1. protonation of adsorbed acac by HCOOH* to form Hacac* and HCOO* on Ru(10-11), Hacac: acetylacetone (enol), acac: acetylacetonate: harmonic transition-state theory on RPBE//rev-vdW-DF2 log10 of the forward rate constant in s⁻¹ at 200 °C, per site at unit coverages 13.0, log10 of the forward rate constant in s⁻¹ at 300 °C, per site at unit coverages 13.1, log10 of the forward rate constant in s⁻¹ at 400 °C, per site at unit coverages 13.1, log10(k_rev/s⁻¹) at 300 °C, per site at unit coverages 7.1
2. conversion of adsorbed CH3CH2C(O)CHCHCHCHCH and adsorbed oxygen into adsorbed CH3CH2C(O)CHCHCCHCH and adsorbed OH on Mo(110): harmonic transition-state theory on rev-vdW-DF2 (remark: this method missed its lab check on barriers) log10 of the forward rate constant in s⁻¹ at 200 °C, per site at unit coverages -1.0, log10 of the forward rate constant in s⁻¹ at 300 °C, per site at unit coverages 1.4, log10 of the forward rate constant in s⁻¹ at 400 °C, per site at unit coverages 3.2, log10(k_rev/s⁻¹) at 300 °C, per site at unit coverages 6.9